First-principles data

## tetragonal Ga4P3As (P-4m2, no. 115), biaxial ε_∥ = -1.6%, (001) plane
GW (G₀W₀@PBEsol) results
computed smallest direct gap: 1.933 eV

## cubic AgBaLaTeO6 (F-43m, no. 216)
HSE06@PBE results
computed smallest direct gap: 2.304 eV

## β-gallium(III) nitride, biaxial ε_∥ = -0.75%, (001) plane
HSE06@PBE results
computed smallest direct gap: 2.784 eV
experiment: unstrained GaN (zincblende, F-43m): band gap 3.3 eV (0 K)

## gallium(III) phosphide
PBE0@PBE results
computed smallest direct gap: 3.704 eV
experiment: smallest direct gap 2.8 eV (zincblende, Γ15v to Γ1c)